DFT results

Formula; Space group; Case; Functional; Remark; Result
Sn3GeO4; P21; biaxially strained by -3% in the (010) plane, cell otherwise fixed; r2SCAN; -; average electron effective mass 0.33 m_0
CrMoN2; P-3m1; -; WC; doubtful; "near-Fermi-level density of states (DOS, window half-width ≈ 0.2 eV) 0.683 states/eV per atom; average vF 4.362 10⁵ m/s"